DFT results

Re2Ag (Fmmm, no. 69) by WC => E_form 0.5 eV per atom
AgLiAl2Te4 (I-4, no. 82) by AM05 => E_form -0.5 eV per atom